Simulation summary

formula; system; functional; remark; ε(0/-1) − E_VBM, 4H-SiC [eV]
near-interface carbon interstitial in SiO2/4H-SiC(1-100); 1.1 Å into the amorphous SiO2 from interface 1, bonded to 1 C + 1 O at charge +2, bonded to 1 O + 2 Si at charge -2; r²SCAN; "one site in one model; includes a wider rearrangement of the stack; the same calculation in HSE06 missed its lab check"; 2.04